Simulation summary

r2SCAN+rVV10 gives the Y$_{2}$C(0001)/Ti$_{5}$Si$_{3}$(0001) interface a work of separation of 2.54 J/m², a shortest distance across of 2.91 Å and a contact potential of -0.543 eV.
r2SCAN+rVV10 with HSE06 band edges predicts that YNiBi(100) covered by LiF(100) has a valence offset (film less substrate) of -6.90 eV and a conduction offset (film less substrate) of 4.73 eV.
r2SCAN+rVV10 gives the TiO$_{2}$(112) [I4$_{1}$/amd]/Sb$_{2}$Se$_{3}$(100) interface a work of separation of 0.235 J/m², a shortest distance across of 2.57 Å and an interface dipole of 0.552 eV.
r2SCAN+rVV10 gives the Gd$_{2}$BiO$_{2}$(101)/In$_{4}$Sn$_{3}$O$_{12}$(001) interface a shortest distance across of 2.07 Å and an interface dipole of -2.90 eV.
r2SCAN meta-GGA predicts that Zn$_{2}$BeP$_{2}$ (P4$_{2}$/nmc, No. 137) has a formation energy of -0.24 eV/atom.
r2SCAN+rVV10 predicts that the TiC(100)/MgO(100) interface, coincidence cell 2 (remark: this method failed a lab check: work of separation) has a work of separation of 0.526 J/m².
r2SCAN+rVV10 with HSE06 band edges predicts that C2/c YNbO4(010) on P-1 HfZrO4(001) [baddeleyite (001)] has a valence offset (film less substrate) of -0.392 eV and a conduction offset (film less substrate) of -0.577 eV.
r2SCAN+rVV10 with HSE06 band edges predicts that a Ni$_{2}$Ge(001) contact on hexagonal GaN(11$\bar{2}$0) (remark: this method failed a lab check: a barrier's change between two metals on one substrate) has an electron barrier of 1.10 eV and a hole barrier of 2.10 eV.
r2SCAN+rVV10 gives P63/mmc Ti(0001) on P-4m2 CdZnTe2(100) [zincblende (110)] (remark: this method failed a lab check: work of separation) a work of separation of 2.23 J/m².
r2SCAN+rVV10 with HSE06 band edges gives an Au(111) contact on Li$_{3}$Sb(100), coincidence cell 4 (remark: this method failed a lab check: a barrier's change between two metals on one substrate) an electron barrier of 1.08 eV and a hole barrier of -0.0470 eV.
r2SCAN+rVV10 predicts that the MoB(001)/CaO(100) interface, coincidence cell 2 (remark: this method failed a lab check: work of separation) has a work of separation of 0.758 J/m².
r2SCAN+rVV10 predicts that the LaS(100)/YGe$_{3}$(001) interface has a work of separation of 1.45 J/m², a shortest distance across of 2.96 Å and a contact potential of -2.07 eV.
r2SCAN+rVV10 predicts that Th$_{6}$HgTe$_{5}$ (P4/mmm, No. 123) has a density of 10.91 g/cm³, an energy above competing phases of 36 meV/atom, a cohesive energy of 5.36 eV/atom and a states at Fermi level of 0.60 per eV per atom.
r2SCAN+rVV10 with HSE06 band edges predicts that cubic CsPbBr$_{3}$(100) covered by NaBr(100) has a valence offset (film less substrate) of -2.09 eV and a conduction offset (film less substrate) of 2.23 eV.
r2SCAN+rVV10 predicts that the SrTiO$_{3}$(110)/Ga$_{2}$AsP(100) [zincblende (110)] interface, coincidence cell 4 has a work of separation of 0.743 J/m², a shortest distance across of 1.62 Å and an interface dipole of -0.274 eV.
r2SCAN+rVV10 predicts that the SrS(100)/InGaZnO$_{4}$(11$\bar{2}$0) interface has a work of separation of 0.737 J/m², a shortest distance across of 2.47 Å and an interface dipole of -1.15 eV.
r2SCAN meta-GGA predicts that Zn$_{3}$Li$_{2}$O$_{4}$ (P$\bar{4}$m2, No. 115) has a bulk modulus of 129 GPa.
r2SCAN+rVV10 with HSE06 band edges gives a Ni$_{3}$S$_{2}$(01$\bar{1}$2) contact on HgCdO$_{2}$(11$\bar{1}$) (remark: this method failed a lab check: a barrier's change between two metals on one substrate) an electron barrier of -0.189 eV and a hole barrier of 2.04 eV.
r2SCAN+rVV10 predicts that Fm-3m SrF2(110) on Pbam PbZrO3(100), fit 2 has a work of separation of 0.694 J/m², a shortest distance across of 2.23 Å and an interface dipole of -0.956 eV.
HSE06+SOC predicts that the interface of In$_{0.25}$Ga$_{0.75}$As$_{0.6875}$Sb$_{0.3125}$ with AlAs$_{0.25}$Sb$_{0.75}$, strained to InP (001) has an electron barrier from the first layer into the second of 0.603 eV, a hole barrier from the first layer into the second of 0.110 eV, a calculated first layer's gap of 0.550 eV and a calculated second layer's gap of 1.26 eV.
r2SCAN+rVV10 with HSE06 band edges gives F-43m ZnTe(110) on Fm-3m ZrO2(110) a valence offset (film less substrate) of 2.58 eV and a conduction offset (film less substrate) of -0.383 eV.
r2SCAN+rVV10 gives the ScAl$_{3}$(111)/BaF$_{2}$(111) interface (remark: this method failed a lab check: work of separation) a work of separation of 0.535 J/m².
r2SCAN+rVV10 gives the VN(100)/Fe$_{3}$Al(100) interface a shortest distance across of 1.88 Å.
r2SCAN meta-GGA gives NbW9 (P4/mmm) a shear modulus of 146 GPa and a Young's modulus of 378 GPa.